formula, system, functional, C_Q(⁶⁹Ga) [MHz], Voronoi spin population of the atom [electrons]
α-gallium(III) nitride, "complex of the lithium interstitial and manganese at the gallium position (Liᵢ–Mn_Ga), charge +1, spin 2, about C1 symmetry, nucleus: Ga with 4 N at 1.93 to 1.99 Å, 3.06 Å from the atom with the most spin", r²SCAN on HSE06 geometries, 13.3, 0.008
monoclinic gallium(III) oxide, "complex of hafnium at the gallium position and beryllium at the gallium position (Hf_Ga–Be_Ga), charge +1, spin 1/2, on the Ga site with 4 O at a mean 1.84 Å and the Ga site with 6 O at a mean 2.00 Å, about C1 symmetry, nucleus: Ga with 4 O at 1.83 to 1.88 Å, 3.35 Å from the atom with the most spin", DD-PBE0 on HSE06 geometries, 21.9, 0.000